| compound | space group | case | theory | remark | result |
|---|---|---|---|---|---|
| La2RhPtP2 | P-6m2 | - | r2SCAN | - | C11 209 GPa; C12 131 GPa; C13 69.9 GPa; C33 169 GPa; C44 40.5 GPa |
| monoclinic Zn2ScAsO6 | C2/c, No. 15 | - | r2SCAN | - | C44 96.5 GPa; C55 56.2 GPa; C66 23.1 GPa; C15 -0.7 GPa; C25 16.7 GPa; C35 -26.0 GPa |
| trigonal Cu2ScAlO4 | P-3m1, No. 164 | - | r2SCAN | - | hole effective mass in the ab plane 1.9 m_e; hole effective mass along [001] 10 m_e |
| orthorhombic HoYAg2Te4 | Cmm2, No. 35 | - | HSE06 | 4f levels left out | calculated band-gap energy 1.43 eV |
| Sr2LaSbO6 | P21/c | - | HSE06 | - | calculated band-gap energy 5.52 eV |
| tetragonal CaNi2Ga2 | I4/mmm, No. 139 | - | r2SCAN | - | average QTAIM atomic volume of Ca 13.5 Å^3; average QTAIM atomic volume of Ni 16.0 Å^3; average QTAIM atomic volume of Ga 18.7 Å^3 |
| monoclinic Zr2GaSi | P2_1/m, No. 11 | - | r2SCAN | - | Zr 4d orbital occupancy per atom 3.1; occupied Zr 4d band centre relative to E_F -1.88 eV; Ga 4s orbital occupancy per atom 1.1; occupied Ga 4s band centre relative to E_F -6.89 eV; Ga 4p orbital occupancy per atom 2.4; occupied Ga 4p band centre relative to E_F -2.80 eV |
| monoclinic Ba2PtAmO6 | C2/m, No. 12 | - | r2SCAN | - | average Bader charge of Ba 1.59 e; average Bader charge of Pt 1.63 e; average Bader charge of Am 2.28 e; average Bader charge of O -1.18 e |
| rhombohedral CaIr3Sn7 | R-3c, No. 167 | - | r2SCAN | - | average QTAIM atomic volume of Ca 14.2 Å^3; average QTAIM atomic volume of Ir 25.1 Å^3; average QTAIM atomic volume of Sn 20.8 Å^3 |
| Dy3InS6 | Pnnm | - | r2SCAN | - | E_form -2.00 eV atom⁻¹ |
| CsTlPb2Br6 | R3 | - | r²SCAN+rVV10 | - | average Bader charge of Cs 0.87 e; average Bader charge of Tl 0.72 e; average Bader charge of Pb 1.20 e; average Bader charge of Br -0.67 e |
| tetragonal ScFe4Zn8 | I4/mmm, No. 139 | - | r2SCAN | - | Drude plasma energy ħΩ_p 2.89 eV; Fermi-surface rms average of v_F 2.79 ×10⁵ m/s; product of resistivity and mean free path 17.8 ×10⁻¹⁶ Ω m²; lowest Drude plasma frequency 2.84 eV; maximum plasma frequency 2.99 eV; best-axis ρλ 16.0 ×10⁻¹⁶ Ω m² |
| Hf2SeS2 | Immm | - | r2SCAN | - | density of electronic states at ε_F 0.40 per eV per atom |
| TiSi2 | Pnma | - | r2SCAN | - | interband ε_2 at 3 eV 19; interband ε_2 at 5 eV 17 |
| monoclinic Ag3IrI2F6 | C2/m, No. 12 | - | r2SCAN | - | shortest Ir–F bond length 1.88 Å; shortest Ag–I bond length 2.70 Å |
| Gd4N2SeS2 | C2/m | 155Gd Mössbauer spectrum | r2SCAN | - | mean isomer shift δ with respect to a source in SmPd3 0.48 mm/s |
| Mn2Ni9Ge | P4/mmm | - | r2SCAN | - | ρλ along the worst axis 13.0 ×10⁻¹⁶ Ω m²; transport spin polarization P_t 62 % |
| hexagonal Ti4GaSnC2 | P-6m2, No. 187 | - | r2SCAN | - | density of electronic states at ε_F 0.32 per eV per atom |
| KInGe | P4/nmm | - | r2SCAN | - | reflectivity at 450 nm 40 %; reflectivity at 550 nm 49 %; reflectivity at 633 nm 53 %; reflectivity at 650 nm 53 % |
| monoclinic Ra2AlAmO5 | P2_1, No. 4 | - | r2SCAN | - | electron band mass 15.00 m_e |
| rhombohedral Li6Ir2Ge | R-3m, No. 166 | - | r2SCAN | - | modulus of the germanium nuclear quadrupole coupling e²Qq/h 87.6 MHz; highest Ge NQR frequency 14.6 MHz |
| rhombohedral Li4Sn3Se8 | R-3m, No. 166 | - | r²SCAN+SOC | - | SOC-induced valence-band spin splitting 0.00 meV; α (VB spin splitting) 0.00 eV Å; spin splitting Δ_CB 0.00 meV; conduction-band spin-splitting constant α 0.00 eV Å |
| orthorhombic Ho2CuGe6 | Amm2, No. 38 | - | r2SCAN | - | Ho-5d N(E_F) per eV per Ho atom 0.29; Cu-3d N(E_F) per eV per Cu atom 0.067; Ge-4s N(E_F) per eV per Ge atom 0.025; Ge-4p N(E_F) per eV per Ge atom 0.17 |
| hexagonal NbPtAl | P6_3/mmc, No. 194 | - | r2SCAN | - | average Bader charge of Nb 0.98 e; average Bader charge of Pt -2.69 e; average Bader charge of Al 1.71 e |
| orthorhombic CsScNpSe5 | Cmcm, No. 63 | - | r²SCAN+rVV10 | - | density-of-states mass of conduction electrons 8.9 m_e; conduction band effective density of states N_c at 300 K 6.6e+20 per cm³; energy offset of the next same-spin conduction band 0.00 eV; energy of the opposite-spin conduction band minimum above the CBM 0.89 eV; effective hole mass 0.46 m_e; hole DOS mass m_dh 0.50 m_e |
| orthorhombic Y2SiAs | Cmcm, No. 63 | - | r2SCAN | - | density of electronic states at ε_F 0.28 per eV per atom |
| Ba2In4Ga3Al | P-4m2 | - | r2SCAN | - | average interband contribution to Im(ε) in the 800–2500 nm range 29 |
| monoclinic Bi2InRhO6 | P2_1/c, No. 14 | - | r2SCAN | - | V_zz at the Bi nucleus 13.5 ×10²¹ V/m²; bismuth electric field gradient (EFG) asymmetry parameter 0.85; modulus of the bismuth nuclear quadrupole coupling e²Qq/h 138 MHz; highest Bi NQR frequency 21.5 MHz; V_zz at the In nucleus -7.07 ×10²¹ V/m²; indium electric field gradient (EFG) asymmetry parameter 0.68 |
| monoclinic K2MoCl6 | C2/m, No. 12 | - | r²SCAN+U+rVV10 | - | average QTAIM atomic volume of K 21.3 Å^3; average QTAIM atomic volume of Mo 12.2 Å^3; average QTAIM atomic volume of Cl 29.8 Å^3 |
| BiGa2SbO8 | Cmmm | - | r2SCAN | - | C11 491 GPa; C12 16.1 GPa; C13 106 GPa; C22 310 GPa; C23 179 GPa; C33 416 GPa |
| monoclinic K2BiCu3F12 | C2/m, No. 12 | - | r²SCAN+U | - | mean atomic volume 14.3 Å³ per atom |
| rhombohedral ZnInAsTe | R3m, No. 160 | - | GW (G0W0@r²SCAN) | - | calculated direct gap E_g^dir 1.12 eV; quasiparticle weight at the valence band maximum 0.76; quasiparticle weight at the conduction band minimum 0.78; calculated energy gap including spin-orbit interaction 0.94 eV; calculated smallest direct gap including spin–orbit coupling (SOC) 0.94 eV |